KRa₂IO₆ in Fm3̄m, no. 225; r²SCAN; computed least direct gap: 3.61 eV; computed band gap with spin-orbit coupling: 3.61 eV
tetragonal double perovskite barium holmium tantalate; r²SCAN; mean Bader charge (Ba): 1.58 e; mean Bader charge (Ho): 2.17 e; mean Bader charge (Ta): 3.00 e; mean Bader charge (O): -1.39 e
C2H7IN6 in Pna21; HSE; computed least direct gap: 4.11 eV; computed band gap with spin-orbit coupling: 3.91 eV; computed least direct gap with spin-orbit coupling: 3.91 eV
Ca₃PuS₄ in P4/mmm, no. 123; r²SCAN; states at the Fermi level: 0.20 per eV per atom
LiBaLaS3 in Pnma; r²SCAN+rVV10; field gradient Vzz (Li): 0.109 ×10²¹ V/m²; field gradient's asymmetry (Li): 0.32; quadrupole coupling size (Li): 0.106 MHz; highest NQR line (Li): 0.054 MHz; field gradient Vzz (Ba): 2.64 ×10²¹ V/m²; field gradient's asymmetry (Ba): 0.00
Sr₂PtIrO₆ in C2/m, no. 12; r²SCAN; elastic constant (C44): 91.6 GPa; elastic constant (C55): 34.0 GPa; elastic constant (C66): 18.3 GPa; elastic constant (C15): 1.2 GPa; elastic constant (C25): 4.6 GPa; elastic constant (C35): 37.7 GPa
CaPtSn in P-62m; r²SCAN; nearest neighbours (Pt–Sn): 2.80 Å; nearest neighbours (Ca–Pt): 3.02 Å
Bi₂ScGaO₆ in P2₁/c, no. 14; r²SCAN; quadrupole coupling size (Sc): 3.12 MHz; highest NQR line (Sc): 0.634 MHz; field gradient Vzz (Ga): -0.46 ×10²¹ V/m²; field gradient's asymmetry (Ga): 1; quadrupole coupling size (Ga): 1.90 MHz; highest NQR line (Ga): 1.09 MHz
TiTa₅Mn₄ in P4/mmm, no. 123; r²SCAN; resistivity times mean free path along worst axis: 29.8 ×10⁻¹⁶ Ω m²
Nb₂AsP in Imm2, no. 44; r²SCAN; volume: 16.8 Å³ per atom
Ca₃Zn₈Al in R3m, no. 160; r²SCAN; states at the Fermi level: 0.39 per eV per atom
Sc₂O₂Te in P6₃/mmc, no. 194; r²SCAN; states at the Fermi level: 0.017 per eV per atom
Ni₂RhZn₆ in P3̄m1, no. 164; r²SCAN; field gradient Vzz (Ni): 0.30 ×10²¹ V/m²; field gradient's asymmetry (Ni): 0.00; quadrupole coupling size (Ni): 1.17 MHz; highest NQR line (Ni): 0.584 MHz; field gradient Vzz (Rh): -2.35 ×10²¹ V/m²; field gradient's asymmetry (Rh): 0.00
NaNiNpS₃ in Cmcm, no. 63; r²SCAN; formation energy: -1.41 eV per atom
Cu₃Mn(PO₄)₄ in Pm, no. 6; r²SCAN+U; field gradient Vzz (Mn): 1.58 ×10²¹ V/m²; field gradient's asymmetry (Mn): 0.78; quadrupole coupling size (Mn): 12.6 MHz; highest NQR line (Mn): 3.45 MHz
ScMgB in R3̄m, no. 166; r²SCAN; reflectance (450 nm): 55 %; reflectance (550 nm): 63 %; reflectance (633 nm): 61 %; reflectance (650 nm): 61 %